HSE06 gives B substituting for C in RbCuC2 in P42/mmc (1 in 16) (remark: doubtful) a calculated largest eigenvalue gap in the neighborhood of the Fermi level of 1.801 eV and a calculated E_gap (HOMO-LUMO) of 0.000 eV.
r2SCAN+D3(BJ) gives I2 S2 Ti1 in C2/m, No. 12 a calculated largest eigenvalue gap in the neighborhood of the Fermi level of 0.921 eV and a calculated E_gap (HOMO-LUMO) of 0.921 eV.
DSH gives a neutral vacant Sn site in Mg1 O4 Sn1 Zn2 in Pmm2, No. 25 (32-atom supercell) (remark: doubtful: the moment doesn't fit the electron count, so bands are partly filled on this k-mesh) a calculated largest eigenvalue gap in the neighborhood of the Fermi level of 0.598 eV, a calculated E_gap (HOMO-LUMO) of 0.000 eV, a total magnetic moment per cell of 1.489 Bohr magnetons and a maximum atom-resolved spin moment of 0.258 Bohr magnetons.
HLE16 gives a neutral S interstitial in Cu2 H3 K1 O10 S2 in C2/m, No. 12 (36-atom supercell) a calculated largest eigenvalue gap in the neighborhood of the Fermi level of 2.032 eV and a calculated E_gap (HOMO-LUMO) of 0.000 eV.
rSCAN gives Br substituting for Se (site 3 of 3) in Sb2Se3 in P21/m (1 in 24) (remark: doubtful: the cells may differ in a second way, such as a distortion that only some of them made, so their differences needn't come from the stated change) a calculated largest eigenvalue gap in the neighborhood of the Fermi level of 0.701 eV. In experiments on undoped Sb2Se3 (phase not stated), the band gap is 1.2 eV (direct, approximate value).
HSE06+D3(BJ) gives GeS2 in P42/nmc a calculated largest eigenvalue gap in the neighborhood of the Fermi level of 2.371 eV and a calculated E_gap (HOMO-LUMO) of 2.371 eV. As measured, GeS2 (phase not stated) has a band gap of 3.4 eV.
HSE06 predicts that Li-site Zn (site 2 of 2) in Ca1 F8 Hf1 Li2 in I-4, No. 82 (1 out of 4) has a calculated largest eigenvalue gap in the neighborhood of the Fermi level of 5.706 eV, a calculated E_gap (HOMO-LUMO) of 1.454 eV, a total magnetic moment per cell of 1 Bohr magnetons and a maximum atom-resolved spin moment of 0.291 Bohr magnetons.
HSE06 gives Ba3SrTa2O9 in P-3m1 a calculated largest eigenvalue gap in the neighborhood of the Fermi level of 4.936 eV and a calculated E_gap (HOMO-LUMO) of 4.936 eV.
HSE06 predicts that N6 Zn1 in P1, No. 1 has a calculated largest eigenvalue gap in the neighborhood of the Fermi level of 4.979 eV and a calculated E_gap (HOMO-LUMO) of 4.979 eV.
HSE06 gives As-site Se (site 3 of 3) in Al1 As3 Ga5 Sb3 in Cm, No. 8 (1 out of 9) a calculated largest eigenvalue gap in the neighborhood of the Fermi level of 0.825 eV and a calculated E_gap (HOMO-LUMO) of 0.000 eV.
HSE06 gives Ga1 Pt2 Sb1 Zr2 in Fdd2, No. 43 a calculated largest eigenvalue gap in the neighborhood of the Fermi level of 1.422 eV and a calculated E_gap (HOMO-LUMO) of 1.422 eV.
BLYP predicts that Al6 As5 Ga1 P2 in Imm2, No. 44 has a calculated largest eigenvalue gap in the neighborhood of the Fermi level of 1.676 eV and a calculated E_gap (HOMO-LUMO) of 1.676 eV.
HSE06 predicts that Ag1 Cs2 F6 Tl1 in Fm-3m, No. 225 (remark: doubtful) has a calculated largest eigenvalue gap in the neighborhood of the Fermi level of 2.256 eV.
SCAN0 predicts that O substituting for F in KBrF4 in I4/mcm (1 in 16) (remark: doubtful) has a calculated largest eigenvalue gap in the neighborhood of the Fermi level of 3.821 eV.
r²SCAN gives a neutral Ga interstitial in ZnGa6SnN8 in Pm (32-atom cell) a calculated largest eigenvalue gap in the neighborhood of the Fermi level of 0.479 eV and a calculated E_gap (HOMO-LUMO) of 0.000 eV.
r2SCAN+rVV10 gives a neutral Pt-on-Zr antisite in Zr2PtS6 in P-3m1 (36-atom cell) a calculated largest eigenvalue gap in the neighborhood of the Fermi level of 0.754 eV and a calculated E_gap (HOMO-LUMO) of 0.754 eV.